DFT results

Hf4In5Al (space group P4/m), (211) surface / r2SCAN+rVV10 / E_surf 1.47 J m-2
ordered Hg₀.₂Cd₀.₈Te (space group R3m, no. 160), (112̄0) face / r2SCAN / E_surf 0.25 J m-2